Computed values

We ran HSE06 on ScGaSe2Te [Imm2] (remark: doubtful: it includes the strain energy of another functional's geometry) and found that its alloy formation enthalpy from the Immm parent compounds Sc2Se2Te and Ga2Se2Te is 67.87 meV/atom. When monoclinic Sc3GaSe4Te2 [C2] is calculated with HSE06 (remark: doubtful: it includes the strain energy of another functional's geometry), the alloy formation enthalpy from the Immm parent compounds Sc2Se2Te and Ga2Se2Te is 43.05 meV/atom.